crystal	symmetry	system	functional	remark	result
magnesium selenide MgSe	R3m	+1.6% uniaxial strain along [1-100]	DFT-r2SCAN	without LO-TO splitting	highest optical phonon frequency at Γ 315 cm^-1
Y<sub>2</sub>RuNiZn intermetallic	Imm2	-	DFT-HSE06	-	DOS within ~0.2 eV of E<sub>F</sub> 0.459 states/eV per atom; G<sub>H</sub> 33.03 GPa; modulus of elasticity (Hill average) 89.22 GPa; isotropic Poisson ratio (VRH) 0.351; polycrystalline longitudinal sound velocity 4.533 km/s; polycrystalline transverse sound velocity 2.174 km/s
L12 AlCu<sub>3</sub>	-	-	DFT-HSE06	-	DOS within ~0.2 eV of E<sub>F</sub> 0.239 states/eV per atom; Fermi-surface average of v<sub>F</sub> 13.25 10⁵ m/s
wurtzite CdSe	-	-0.75% uniaxial strain along [11-20]	DFT-r2SCAN	-	strain energy E<sub>s</sub> 0.246 meV per atom; uniaxial stress σ (positive in tension) -0.319 GPa
RbBaAs	F-43m	on the lattice of RbBaP	DFT-r2SCAN	-	average nearest-neighbour interatomic distance 3.371 Å; ⟨d⟩ from the As site to its 8 NNs 3.371 Å
yttrium copper oxide Y<sub>2</sub>CuO<sub>2</sub>	I4/mmm	on the lattice of Y2AuO2	DFT-r2SCAN	-	lowest ω<sub>opt</sub>(Γ) (< 0 if imaginary) 65.15 cm^-1
IIn<sub>2</sub>LaO<sub>4</sub>	P4/mmm	-	DFT-HSE06	-	lowest ω<sub>opt</sub>(Γ) (< 0 if imaginary) -66.07 cm^-1
GeN<sub>2</sub>Ti<sub>3</sub>	P6<sub>3</sub>/mmc	-	DFT-r2SCAN	-	atomic volume 11.6 Å³ per atom
Sc<sub>2</sub>Ru<sub>3</sub>Al intermetallic	Cmmm	-	PET-MAD-S 1.6 (machine-learned potential)	without LO-TO splitting	highest optical phonon frequency at Γ 310 cm^-1
lithium indium antimonide LiInSb	P-3m1	-	PET-OMat-S (machine-learned potential)	without LO-TO splitting	highest optical phonon frequency at Γ 288 cm^-1
titanium niobium carbide Ti<sub>3</sub>NbC<sub>2</sub>	R-3m	-	DFT-HSE06	-	DOS within ~0.4 eV of E<sub>F</sub> 0.526 states/eV per atom
ScAgZnAl intermetallic	F-43m	+3% biaxial strain in the (001) plane	r²SCAN+rVV10	-	Fermi-surface average of v<sub>F</sub> 7.818 10⁵ m/s
HfMoS<sub>3</sub>Te	P3m1	-	r²SCAN+D3(BJ)	doubtful: the cells may be in different spin or electronic states, so their differences needn't come from the stated change	a 3.367 Å
InPO4	Cmmm	+3.6% shear strain between [010] and [100]	DFT-PBEsol	without LO-TO splitting	highest optical phonon frequency at Γ 844 cm^-1
Au<sub>4</sub>AgSn<sub>3</sub> intermetallic	Pmm2	+1% uniaxial strain along [001]	DFT-HSE06	-	atomic volume 22.3 Å³ per atom
Ag<sub>2</sub>BeSe<sub>2</sub>SnTe<sub>2</sub>	C2	-	SOGGA	-	ΔH<sub>mix</sub> relative to BeAg<sub>2</sub>SnSe<sub>4</sub> (I-4) and BeAg<sub>2</sub>SnTe<sub>4</sub> (I-4) 12.55 meV per atom